Calculated properties

GGA-PBE run on (010)-oriented ferroelectric orthorhombic ZrO2 surface, 15.3 Å thick finished: electron affinity (EA) = 3.70 eV; vs observed: ZrO2 (phase not stated): electron affinity 2.5 eV
DFT-LDA run on rhombohedral Sb2Se2Te in R3m, 2D form, 3L (remark: doubtful) finished: electron affinity (EA) = 5.71 eV
GGA-PBE run on (100)-oriented orthorhombic ordered Cs0.5Rb0.5O surface in Imm2, 6.3 Å thick finished: electron affinity (EA) = 1.31 eV
DFT-LDA run on δ-GaSe, 2D form, 3L finished: electron affinity (EA) = 4.26 eV; vs observed: GaSe (phase not stated): electron affinity 3.35 eV